Simulation summary

the gas-phase dissociation GaH2(hmds)⁺ → GaH(hmds) + H⁺, hmds: bis(trimethylsilyl)amido / ωB97M-V//ωB97X-D3(BJ) (remark: not checked against measurements) / dissociation energy (T = 0 K): 8.85 eV
interphase-boundary diffusion of C along coincidence-matched Cu(111)/O-terminated α-quartz SiO₂(0001), 4:1 coincidence cell, rotation angle 0°, SiO₂ strained by 2.8% and 2.8% / DFT-PBEsol (remark: the same calculation in r2SCAN missed its lab check; an idealized interface) / migration activation energy Em of the C interstitial along [-101]: 0.41 eV / migration activation energy Em of the C interstitial along [1-21]: 0.41 eV
clean Si(001)-2×1, band of the Si-H stretch of SiH bonded to Ge and two Si (one mode per cell) at the reacting site after the step SiHCl3(g) → SiCl3* + H* (at the two atoms of one dimer (bare Si and bare Ge)), 2.4 nm² cell / rev-vdW-DF2 (remark: the product may have lower forms) / harmonic normal-mode frequency: 2089 cm^-1
amorphous oxide of In and Ga in the atomic ratio 1:2, O atom (neighbours Ga at 1.88 Å (which has 5 O), Ga at 2.01 Å (6 O), In at 2.17 Å (6 O), In at 2.34 Å (6 O); 2.69 Å from the defect) at an O vacancy (charge +2; the missing O was bonded to 1 In and 2 Ga; nearest metals Ga at 2.1 Å, In at 2.1 Å, Ga at 2.2 Å, Ga at 2.6 Å and Ga at 3.4 Å), convolved with a 1 eV broadening function, energies calibrated on the observed peak of ZnO / r²SCAN with half a core hole (remark: such values missed their lab check; a learned potential made the glass) / onset energy of the oxygen K-edge NEXAFS spectrum at the 0.25 Mb level: 532.12 eV / O K-edge absorption centroid position in the 528–548 eV window: 539.02 eV / X-ray absorption peak energy Ep (O K edge, 1st of 3 peaks): 535.2 eV / O K-edge photoabsorption peak location (no. 2 of 3): 539.3 eV / O K-edge absorption peak energy (3rd of 3 peaks): 541.7 eV
reaction SiH2SiH2* → 2 SiH2* on Ni-terminated δ-Ni2Si(100) (axes b < a < c) precovered with 13.4 Si per nm², A = 1.05 nm² / r²SCAN+rVV10//rev-vdW-DF2 (remark: the same calculation in rev-vdW-DF2 missed its lab check on clean surfaces' barriers; the barrier may be too high, as the path starts above the reactants' lowest state; the saddle has no imaginary mode on a rigid slab) / activation barrier for the back reaction starting from separately adsorbed products: 1.19 eV / transition-state energy relative to that on the clean surface, both referenced to the gas phase: 2.13 eV
fivefold-coordinated site on ScF₃(100), ligand transfer F* + HCOOH → HCOO* + HF, which hands HCOO to a top Sc atom (originally bonded to 5 F), cell area 1.62 nm² / rev-vdW-DF2//r²SCAN+rVV10 (remark: r2SCAN+rVV10 missed its lab check on barriers; a lower path may exist; the product has a lower form) / overall barrier including desorption (largest rise from any state to a later one): 1.70 eV
4H-SiC (space group P63mc), S on C's site next to a vacancy of Si, 4H polytype, charge -1, spin 1/2, on the hexagonal site of C and the quasi-cubic site of Si, about C1 symmetry, nucleus: Si with 4 C at 1.85 to 1.89 Å, 1.85 Å from the atom with the most spin / PBEsol on HSE06 geometries (remark: the isotropic part lacks core polarization) / Si-29 contact hyperfine constant: 21.4 MHz / ²⁹Si anisotropic hyperfine parameter b (with A∥ = a + 2b): 0.91 MHz
zinc-blende SiGe, antimony–vacancy complex (Sb_Si–v_Si), ordered compound, not a random alloy, M_tot(q = 0) = 1 μB, M_tot(q = -1) = 2 μB / HISS (remark: the same atoms are lower as another defect; the spin is unsure; such values missed their lab check) / ΔE_rel at q = 0, initial geometry q = -1: 0.14 eV / Huang–Rhys factor S for relaxation in charge state 0 from the geometry of charge state -1: 13 / effective vibrational energy ħΩ of the charge 0 state along the 0/-1 configuration coordinate: 11 meV / ΔE_rel at q = -1, initial geometry q = 0: 0.16 eV / Huang–Rhys factor S for relaxation in charge state -1 from the geometry of charge state 0: 19 / effective vibrational energy ħΩ of the charge -1 state along the 0/-1 configuration coordinate: 9 meV